{"compound": "gas-phase dissociation YCl3(thf)⁻ → YCl2(thf) + Cl⁻", "system": "thf: tetrahydrofuran", "method": "ωB97M-V//ωB97X-D3(BJ)", "remark": "not checked against measurements", "energy change on dissociation at 0 K [eV]": 2.43}
{"compound": "ScBr3* → ScBr2* + Br* on Al/Sc-terminated Al3Sc(111) with 5.2 preadsorbed C2H5 per nm²", "system": "lateral cell area: 1.16 nm²", "method": "r²SCAN+rVV10//rev-vdW-DF2", "remark": "the same calculation in rev-vdW-DF2 missed its lab check on clean surfaces' barriers; the layer rearranges into a higher form than its reference, and a lower one may exist; getting through the layer probably has a higher barrier; it binds differently on the clean surface", "ΔΔE_TS (covered − clean, each vs. gas phase) [eV]": 1.86}
{"compound": "wurtzite GaN", "space_group": "P63mc", "system": "As on N's site next to Cd on Ga's site, charge 0, spin 1/2, about Cs symmetry, nucleus: Ga with 4 N at 1.93 to 1.95 Å, 4.93 Å from the atom with the most spin, mean of 2 alike", "method": "HSE06", "remark": "the isotropic part lacks core polarization", "isotropic hyperfine parameter a(⁶⁹Ga) [MHz]": 14.0, "⁶⁹Ga anisotropic hyperfine parameter b (A∥ = a + 2b) [MHz]": 2.34}
{"compound": "monoclinic ZrO2", "space_group": "P21/c", "system": "complex of a titanium-on-zirconium substitution and a hafnium-on-zirconium substitution, charge -2, spin 1, about C1 symmetry, nucleus: Hf with 7 O at 2.08 to 2.27 Å, part of the defect, 3.4 Å from the atom with the most spin", "method": "HSE06", "remark": "hardly checked against measurements for such a metal; the isotropic part lacks core polarization", "isotropic component of the ¹⁷⁷Hf hyperfine tensor [MHz]": 3.48, "dipolar ¹⁷⁷Hf hyperfine coupling constant T (A∥ = a_iso + 2T) [MHz]": -0.10}
{"compound": "interstitial H in amorphous In-Ga-Sn oxide (In:Ga:Sn = 4:1:1)", "system": "mean over sites", "method": "HSE06 (relaxed in HSE06)", "remark": "a learned potential made the glass; not checked against measurements", "Ea,min (single proton hop to another O, q = +1) [eV]": 0.82}
{"compound": "diamond cubic Si", "space_group": "Fd-3m", "system": "complex of a sulfur substitutional and a platinum substitutional, most favourable atomic arrangement for each defect charge", "method": "DD-r²SCAN", "(2+/+) CTL above the VBM [eV]": 0.26, "pressure coefficient of ε(+2/+1) − EV [meV/GPa]": -3, "d(EC − ET)/dp, +2/+1 level [meV/GPa]": -14}
{"compound": "gas-phase dissociation BMe2(Me-amd)⁻ → BMe(Me-amd)⁻ + CH3", "system": "Me-amd: N,N'-dimethylacetamidinato", "method": "ωB97M-V//ωB97X-D3(BJ)", "remark": "not checked against measurements; the ion is at best metastable; a dipole-bound anion wouldn't show in this basis", "energy change on dissociation at 0 K [eV]": 2.60}
{"compound": "(EtCp)Al(CH3CH(CH2)CH3)2(ads) on the aluminum/ruthenium-terminated (110) face of RuAl", "method": "rev-vdW-DF2", "remark": "this method missed its lab check; an adsorbate's ring lies on the surface, and has nearly left its metal; some starts fell apart, so it may be short-lived", "adsorption energy, with more negative values meaning stronger binding [eV]": -3.56, "formation energy (reference species: Al(s), CH4(g), H2(g)) [eV]": 8.49}